Calculated properties

Formula  Method  Result
wide sample 4 of the Si₀.₅Ge₀.₅/amorphous Ti₀.₅₀(Si,Ge)0.50 interface with Se in place of Si at site 1 of layer 2 (surrounded by 2 Ge and 2 Si)  r2SCAN (VASP, relaxed)  segregation energy with respect to a bulk site -1.27 eV; shift in the Schottky barrier for electrons -0.0334 eV; extra volume due to the impurity atom 8.68 Å^3
O on Ag(111) under +6.5% strain  r2SCAN (our DFT code, free layers: 2, k points: 12, layers: 4)  E_ads(O) at 1/4 ML -0.865 eV; adsorption-induced work-function shift ΔΦ at θ = 1/4 ML 1 eV
Cu Σ3(110) twist GB with substitutional S at the open site  LDA (VASP, on a learned potential's structure)  grain boundary segregation energy per defect -0.432 eV; GB energy 0.614 J m-2
S hopping along Ge(for Si²⁺)-O-Si³⁺ at a Si(111)/SiO2 interface, model C (across 45: Si-O-Si 164°)  PET-MAD (a learned potential)  energy difference for the hop (final minus initial) 0.490 eV; migration barrier 0.879 eV